According to rev-vdW-DF2, Mo(C6H6)2* dissociation into Mo(C6H6)* and C6H6* on O-precovered Mo(321) (10.8 O/nm²) (1.67 nm² cell) (remark: this method missed its lab check on clean surfaces' barriers; the barrier may be far too high, as the top wasn't joined to the reactant; no saddle, as the path falls straight to the products) has a highest energy on the proposed pathway, relative to the vapor-phase reactant of 0.81 eV.

At the optB88-vdW//rev-vdW-DF2 level, the reaction Si3H8* → SiH3SiHSiH3* + H* on Si-terminated NbSi2(10-12) precovered with 6.5 Br per nm² (1.53 nm² cell) (remark: the same calculation in rev-vdW-DF2 missed its lab check on clean surfaces' barriers; the surface itself rearranges; the layer rearranges into a higher form than its reference, and a lower one may exist; the barrier may be far too high, as the top wasn't joined to the reactant; getting through the layer probably has a higher barrier; no saddle, as the path falls straight to the products) shows a highest energy on the proposed pathway, relative to the vapor-phase reactant of 0.71 eV.

According to RPBE//rev-vdW-DF2, the surface reaction SiH2I2* → SiHI2* + H* on silicon-terminated TaSi2(10-12) precovered with 3.9 N(CH3)2/nm² (1.53 nm² cell) (remark: the layer rearranges into a higher form than its reference, and a lower one may exist; the barrier may be far too high, as the top wasn't joined to the reactant; any barrier to entering the layer is left out; no saddle, as the path falls straight to the products) has a highest energy on the proposed pathway, relative to the vapor-phase reactant of 1.97 eV.